Computed values

When La2O6PdZn in R-3 is calculated with WC, the formation energy is -2.23 eV atom⁻¹.
When PtS8SnTi2 in P3m1 is calculated with r2SCAN+rVV10, the formation energy is -1.05 eV atom⁻¹.
When Ag2Br2CdI2 in P1 is calculated with HSE06, the formation energy is -0.70 eV atom⁻¹.
We ran SevenNet-0 (machine-learned potential) on ordered Hf2In0.5Ga0.5 in C2/m (remark: doubtful: it relaxed to a cell whose proportions differ from the given one's by over 8%) and found that its formation energy is -0.27 eV atom⁻¹.
We ran LDA on P4Sc5Se in Immm (remark: doubtful: it includes the strain energy of another functional's geometry) and found that its formation energy is -1.69 eV atom⁻¹.
When ordered Cd0.4Hg0.4Zn0.2Se in I-4m2 is calculated with r2SCAN, the formation energy is -0.55 eV atom⁻¹.
We ran HSE06 on lithiotantite (LiO8Ta3) (remark: doubtful: it includes the strain energy of another functional's geometry) and found that its formation energy is -2.91 eV atom⁻¹.
We ran PBEsol on Ag2LaRh in Cmcm and found that its formation energy is -0.29 eV atom⁻¹.
When Mn3Sc2Ta in P4/mmm is calculated with PBEsol, the formation energy is 0.00 eV atom⁻¹.
We ran optB86b-vdW on CuIrSc2 in Fm-3m and found that its formation energy is -0.73 eV atom⁻¹.
When Re4TaW2 in I4mm is calculated with HSE06 (remark: doubtful: it includes the strain energy of another functional's geometry), the formation energy is 0.00 eV atom⁻¹.
We ran SevenNet-0 (machine-learned potential) on Ta5BSn3 in P63/mcm and found that its formation energy is -0.14 eV atom⁻¹.
When Ca2HfTiO6 in P4/mcc is calculated with rSCAN (remark: doubtful: it includes the strain energy of another functional's geometry), the formation energy is -3.57 eV atom⁻¹.
We ran PBEsol+D3(BJ) on Ag6PS6Sb in R3 and found that its formation energy is -0.20 eV atom⁻¹.
We ran HSE06 on NiPdPt10 in P2/m (remark: doubtful) and found that its formation energy is -0.08 eV atom⁻¹.
When HfS2Se2W in Cm is calculated with optB88-vdW (remark: doubtful: it includes the strain energy of another functional's geometry), the formation energy is -0.97 eV atom⁻¹.
We ran r2SCAN+rVV10 on Au4CoGa in Cmmm and found that its formation energy is 0.00 eV atom⁻¹.
We ran HSE06 on MgCdHg2Se4 in Pmm2 and found that its formation energy is -0.69 eV atom⁻¹.
When CrPt4CoP in P4/mmm is calculated with BEEF-vdW (remark: doubtful), the formation energy is -0.21 eV atom⁻¹.
We ran LDA on SZr in P63/mmc and found that its formation energy is -1.88 eV atom⁻¹.
We ran LDA on CoIr2PtSi4 in Pm (remark: doubtful: it includes the strain energy of another functional's geometry) and found that its formation energy is -0.70 eV atom⁻¹.
When Cs2Cu2HfSe4 in C2 is calculated with PBEsol (remark: doubtful: it relaxed to a cell whose proportions differ from the given one's by over 8%), the formation energy is -0.86 eV atom⁻¹.
When O6Sb2Se in Ccce is calculated with MACE-MPA-0 (machine-learned potential), the formation energy is -1.07 eV atom⁻¹.
When RhAlCu2 in Pmm2 is calculated with r2SCAN, the formation energy is -0.28 eV atom⁻¹.